{"compound": "orthorhombic VMoPt2", "space_group": "Cmmm", "method": "r2SCAN", "max. atomic-sphere spin moment ms [μB]": 1.29}
{"compound": "monoclinic C9H3N3", "space_group": "C2/c", "method": "r2SCAN+rVV10", "⟨q_Bader⟩(C) [e]": 0.31, "⟨q_Bader⟩(H) [e]": 0.29, "⟨q_Bader⟩(N) [e]": -1.22}
{"compound": "C12H24AgI3S6", "space_group": "C2/m", "method": "r2SCAN+rVV10 shifted to the HSE06 gap", "principal refractive index at 589 nm (axis inclined 3° to c)": 1.84, "index of refraction along b at a wavelength of 589 nm": 1.89, "refractive index (589 nm, nearly ⊥ bc plane)": 2.47}
{"compound": "tetragonal Hf3VIr12", "space_group": "P4/mmm", "method": "r2SCAN", "Hf 5d contribution to N(EF) in states per eV per Hf atom": 0.19, "V 3d contribution to N(EF) in states per eV per V atom": 0.45, "Ir 5d contribution to N(EF) in states per eV per Ir atom": 0.58}